Crystal & Symmetry & Method & Result \\
\hline
monoclinic TaRh6Pt2 & C2/m & r2SCAN meta-GGA & interband imaginary permittivity ε″ at 0.5 eV 232; interband imaginary permittivity ε″ at 0.75 eV 130; interband imaginary permittivity ε″ at 1 eV 78; interband imaginary permittivity ε″ at 1.25 eV 57; interband imaginary permittivity ε″ at 1.5 eV 47; interband imaginary permittivity ε″ at 2 eV 30 \\
K2ReI6 & P21/c & r2SCAN+rVV10 & principal EFG component Vzz at the K site -0.43 ×10²¹ V/m²; ηQ(K) 1; K quadrupolar coupling constant CQ (absolute value) 0.623 MHz; highest NQR transition frequency for K 0.359 MHz; principal EFG component Vzz at the Re site -1.44 ×10²¹ V/m²; ηQ(Re) 0.44 \\
rhombohedral LiTbS2 & R-3m & r2SCAN meta-GGA & nearest-neighbour Li–S distance 2.74 Å; nearest-neighbour Tb–S distance 2.74 Å \\
cubic CsRe(CN)3 & Fm-3m & r2SCAN meta-GGA & Cs 5p orbital occupancy per atom 6.0; occupied Cs 5p band centre relative to EF -9.54 eV; Re 5d orbital occupancy per atom 5.5; occupied Re 5d band centre relative to EF -3.79 eV; C 2p orbital occupancy per atom 2.6; occupied C 2p band centre relative to EF -5.53 eV \\